cubic indium(III) oxide by HSE06 hybrid DFT => computed E_g^dir 2.572 eV; vs experimental value: band gap = 2.8 eV (cubic)